First-principles data

Formula	Space group	System	Method	Remark	Result
rhombohedral BaS2O6	R3	-	rVV10	-	minimum optical phonon frequency ω_min at the Γ point (imaginary modes negative) 65.09 cm^-1
tetragonal Ca2CuAuN	P4/mmm	-	SevenNet-l3i5 (machine-learned potential)	-	minimum optical phonon frequency ω_min at the Γ point (imaginary modes negative) 47.46 cm^-1
orthorhombic In2Al2NP3	Pmm2	uniaxial strain ∥ [010]: +3%, transverse dimensions constant	r²SCAN	-	minimum optical phonon frequency ω_min at the Γ point (imaginary modes negative) 72.84 cm^-1
W3SSe5	P3m1	-	GFN1-xTB (tight binding)	-	minimum optical phonon frequency ω_min at the Γ point (imaginary modes negative) 22.45 cm^-1
monoclinic Sr4P2ClBr	P2/m	-	r²SCAN+D3(BJ)-ATM	-	minimum optical phonon frequency ω_min at the Γ point (imaginary modes negative) 65.38 cm^-1; mean electronic dielectric constant ε∞ 4.851; n_avg (long-wavelength limit, mean over directions) 2.202
DyMn2O6	P-31m	-	SevenNet-0 (machine-learned potential)	not the ground state	minimum optical phonon frequency ω_min at the Γ point (imaginary modes negative) 120.1 cm^-1
cubic MnPd2Pb	Fm-3m	using the MnPd2Sn cell parameters	PBEsol	-	minimum optical phonon frequency ω_min at the Γ point (imaginary modes negative) 116.2 cm^-1
rhombohedral Tl6WO12	R-3	-	PBEsol	-	minimum optical phonon frequency ω_min at the Γ point (imaginary modes negative) -27.22 cm^-1